{"compound": "neodymium manganese oxide NdMnO4", "space_group": "I41/amd", "method": "r²SCAN+U", "remark": "4f moments left out", "magnetic moment per atom [μB per atom]": 0.00}
{"compound": "CaC2-III", "space_group": "C2/m", "method": "HSE06 hybrid DFT", "magnetic moment per atom [μB per atom]": 0.00}
{"compound": "Zr2As3Se", "space_group": "P4mm", "method": "DFT (PBEsol)", "magnetic moment per atom [μB per atom]": 0.00}
{"compound": "BaZnPF", "space_group": "P4/nmm", "method": "r2SCAN meta-GGA", "magnetic moment per atom [μB per atom]": 0.00}
{"compound": "Zr-Fe-Bi compound Zr6FeBi2", "space_group": "P-62m", "method": "DFT (PBEsol)", "magnetic moment per atom [μB per atom]": 0.00}
{"compound": "ZnSnAsP", "space_group": "I212121", "method": "r²SCAN+rVV10", "magnetic moment per atom [μB per atom]": 0.00}
{"compound": "potassium iridium oxide K4IrO4", "space_group": "C2/m", "method": "r2SCAN meta-GGA", "magnetic moment per atom [μB per atom]": 0.00}
{"compound": "ordered Sn0.75Si0.25O2", "space_group": "Immm", "method": "r2SCAN meta-GGA", "magnetic moment per atom [μB per atom]": 0.00}
{"compound": "Mo-Cr compound MoCr3", "space_group": "Cmcm", "method": "DFT-LDA", "magnetic moment per atom [μB per atom]": 0.00}
{"compound": "Fe-Pd compound FePd7", "space_group": "I4/mmm", "method": "r²SCAN+rVV10", "magnetic moment per atom [μB per atom]": 0.72}
{"compound": "SiSe2", "space_group": "P21/c", "method": "HSE06+D3", "magnetic moment per atom [μB per atom]": 0.00}
{"compound": "Ruddlesden–Popper Sr4Ti3O10", "method": "r2SCAN meta-GGA", "magnetic moment per atom [μB per atom]": 0.00}